DFT results

## CaCeAg$_2$Cl$_8$ (No. 10)
HSE06 hybrid DFT results
calculated band gap: 1.32 eV

## NaS$_2$ (disodium tetrasulfide) (No. 122)
r2SCAN shifted to the HSE06 gap results
onset of direct absorption at 1 per μm: 3.25 eV
calculated onset above band gap: 0.16 eV
onset of direct absorption at 10 per μm: 3.59 eV
direct absorption at 589 nm: 0.00 per μm
efficiency of an ideal solar cell 0.5 μm thick by direct absorption: 2.6 %